[r2SCAN+rVV10] CsTlGa2I8 (P-3): V_zz(Cs) = 0.78 ×10²¹ V/m², EFG asymmetry parameter η at the Cs site = 0.00, modulus of the cesium nuclear quadrupole coupling e²Qq/h = 0.065 MHz, highest Cs NQR frequency = 0.014 MHz, V_zz(Tl) = -4.10 ×10²¹ V/m², EFG asymmetry parameter η at the Tl site = 0.00
[r2SCAN+U] cubic Nb3CrSr4O12 (Im-3m): shear modulus = 96.1 GPa, tensile modulus = 245 GPa, lateral contraction ratio ν = 0.28, mass per unit volume = 5.68 g cm⁻³, bulk modulus = 183 GPa, universal anisotropy = 0.14